Simulation summary

Compound; Space group; Case; Theory; Remark; Specific surface energy [J m⁻²]; experimental value
Au3 La1 Sr1(001) surface; No. 63; 4.6 Å thin film; HSE; doubtful: it includes the strain energy of another functional's geometry; 0.79; -
Al12 Ni1(001) surface; No. 204; 3.7 Å thin film; r²SCAN; -; 1.03; -
Ni1 Rh8(001) surface; No. 139; 7.5 Å thin film; r2SCAN+SOC; doubtful: it includes the strain energy of another functional's geometry; 2.62; -
TaSnSe2; P63/mmc; (11-20) surface, 5.1 Å film; r²SCAN; -; 0.87; -
Fe2Pd3Ni; C2/m; (100) surface, 3.9 Å film; EAM (force field); -; 1.90; -
Ge1 In1 Ni1(110) surface; No. 216; 8.4 Å thin film; GGA-PBEsol; -; 1.08; -
Al3 As1 Ga2 Sb4(010) surface; No. 8; 8.6 Å thin film; sX-LDA; doubtful: it includes the strain energy of another functional's geometry; 0.70; -
orthorhombic CaZrO3; Pnma; (001) surface, 11.1 Å film; MS1; doubtful: it includes the strain energy of another functional's geometry; 1.11; -
Cd2 Hg1 S2 Se1(010) surface; No. 44; 4.2 Å thin film; r2SCAN+D3(BJ); -; 0.40; -
Bi2 O1 Sr4(100) surface; No. 107; 5.0 Å thin film; GGA-PBEsol; -; 0.59; -
Pd1 Sn1(10-10) surface; No. 194; 7.1 Å thin film; r²SCAN; -; 0.95; -
Al(110) surface; No. 139; 22.0 Å thin film; EAM (force field); doubtful; 0.95; Al (phase not stated): mean surface energy = 1.08 J/m² (at melting point)
Ag1 Ir1 Sc1 Zr1(110) surface; No. 216; 4.7 Å thin film; optB88-vdW; doubtful: it includes the strain energy of another functional's geometry; 1.36; -
Ta2Co; I4/mcm; (100) surface, 12.1 Å film; EAM (force field); -; 2.42; -
CaRuBN; P4/nmm; (100) surface, 5.4 Å film; GGA-PBEsol; -; 1.82; -
As1 Ti2(001) surface; No. 139; 7.0 Å thin film; GGA-PBEsol; -; 1.76; -
hexagonal HfB₂(10-11) surface; -; 6.4 Å thin film; r²SCAN; -; 3.04; -
Ir1 Rh3(111) surface; No. 221; 10.9 Å thin film; LDA; doubtful: it includes the strain energy of another functional's geometry; 2.72; -
SrMoNiP2; I-4m2; (100) surface, 3.9 Å film; TM; doubtful: it includes the strain energy of another functional's geometry; 1.49; -
Ca1 N3 Ti2(010) surface; No. 71; 6.2 Å thin film; PET-OMat-S (machine-learned potential); -; 1.14; -
Cd1 Mg1 S1 Se1(010) surface; No. 8; 4.2 Å thin film; PET-OMAD-S (machine-learned potential); -; 0.38; -
Ca2 Ge1 Zn3(110) surface; No. 26; 11.4 Å thin film; GGA-PBEsol; -; 1.19; -
Ag3 Co2 Cu1(11-20) surface; No. 156; 6.7 Å thin film; EAM (force field); -; 1.26; -
Ca2Ag; I4/mmm; (100) surface, 7.3 Å film; HSE; doubtful: it includes the strain energy of another functional's geometry; 0.67; -
Ni2Si; Fm-3m; (111) surface, 6.1 Å film; LDA; doubtful: it includes the strain energy of another functional's geometry; 1.67; -
C1 Mn2 Sc2 Si2(100) surface; No. 139; 9.4 Å thin film; HSE; doubtful: it includes the strain energy of another functional's geometry; 2.12; -
Co2 Cu1 Ni1(11-20) surface; No. 160; 6.2 Å thin film; r²SCAN; doubtful: it includes the strain energy of another functional's geometry; 2.35; -
Au1 Ca5 Zn4(110) surface; No. 123; 5.1 Å thin film; PET-MAD-S 1.6 (machine-learned potential); -; 0.68; -
Mo1 Zn3(111) surface; No. 221; 4.4 Å thin film; HSE; doubtful: it includes the strain energy of another functional's geometry; 1.84; -
Ag1 Ga1 La6(100) surface; No. 139; 13.3 Å thin film; LDA; doubtful: it includes the strain energy of another functional's geometry; 0.84; -
Co7 Ga3(010) surface; No. 12; 4.0 Å thin film; r²SCAN; -; 1.85; -
Ag2 Sc1 Y3(101) surface; No. 123; 17.0 Å thin film; HSE; doubtful: it includes the strain energy of another functional's geometry; 1.09; -